First-principles data

BaPbGe (P2/m, #10)
functional: r2SCAN+rVV10
bulk modulus: 41 GPa

NiPt2Zn (P4/mmm)
functional: r²SCAN
bulk modulus: 213 GPa

strontium iodide (SrI2) (Fm-3m, #225)
functional: r²SCAN
bulk modulus: 24 GPa

Sr7CoRh2 (Cmc21)
functional: r²SCAN
bulk modulus: 24 GPa

Mn4Zn5Ga (P4/m, #83)
functional: r²SCAN
bulk modulus: 89 GPa

Cr3Al2Ge (P-3m1, #164)
functional: r²SCAN
bulk modulus: 88 GPa

MoCoSi (Cmcm, #63)
functional: r²SCAN
bulk modulus: 281 GPa

Mn3BC (Cmcm, #63)
functional: r²SCAN
bulk modulus: 178 GPa

NaCu3MnTeO6 (C2, #5)
functional: r2SCAN+U
bulk modulus: 99 GPa

Ba4Be4Si19 (P-43n, #218)
functional: r²SCAN
bulk modulus: 77 GPa

FePdGa3 (P3m1, #156)
functional: r²SCAN
bulk modulus: 115 GPa

KMn2F6 (Fm-3m, #225)
functional: r2SCAN+U
bulk modulus: 90 GPa